formula  symmetry  functional  formation energy per atom [eV/atom]
Zn2SnSiP4  I-4  MS-B86bl  -0.23
Mg₂CdAu₃Zn₂  Immm  GGA-PBEsol  -0.34
Cs₂HgGeSe₄  I-42m  GGA-PBEsol  -0.70
KO3At  R3c  GGA-PBEsol  -1.06
LaScIn₂O₆  R-3  GGA-PBEsol  -2.52
Sr₂AgAuPSb  Cm  r²SCAN  -0.91
La₄N₂S₂Se  C2/m  r²SCAN  -2.17
CaAg₃Si  I4mm  r²SCAN  -0.17